formula  symmetry  measured  method  clamped-ion permittivity ε∞ computed with the r2SCAN functional
tetragonal HfGeO4 (hafnium germanate)  #141  -  r2SCAN  4.00
ScSeCl  Pmmn  -  r2SCAN  5.51
tetragonal Si2BP  #122  -  r2SCAN  10.32
hexagonal LuCsO2  #194  -  r2SCAN  3.94
hexagonal Ga2S3 (gallium(III) sulfide)  #185  Ga2S3 (γ, F-43m): electronic permittivity = 5.8 (298 K, infrared reflectivity)  r2SCAN  4.20
monoclinic Lu2O4  #12  -  r2SCAN  3.97
chopinite magnesium phosphate  #14  -  r2SCAN  2.54
Ba2Ca3Si2N6  C2/c  -  r2SCAN  5.14
Tl2LaCl5  Pnma  -  r2SCAN  3.92
Zr2SnO6  P42/mnm  -  r2SCAN  4.44
triclinic W3SeF16  #2  -  r2SCAN  2.49
monoclinic Ca3Sr2Si2N6  #15  -  r2SCAN  4.80
monoclinic NbLuYb2O6  #14  -  r2SCAN  12.87
orthorhombic In2CdSiN4  #31  -  r2SCAN  6.13
CdP2H  C2/c  -  r2SCAN  9.16
orthorhombic B10O9N4  #38  -  r2SCAN  2.51
tetragonal SnIrTa  #131  -  r2SCAN  17.03
orthorhombic ZrHf2YN5  #63  -  r2SCAN  9.41
orthorhombic CuN2AsF6  #19  -  r2SCAN  2.26
calcium magnesium orthosilicate olivine  -  -  r2SCAN  2.75
rhombohedral CdTl2O2  #166  -  r2SCAN  7.65
anti-K2NiF4-type Bi2Ca4O  -  -  r2SCAN  8.68
orthorhombic PtNa2Se2  #36  -  r2SCAN  6.69
In2S3  R-3c  In2S3 (β, I41/amd): electronic permittivity = 6.5 (300 K, n-type)  r2SCAN  7.80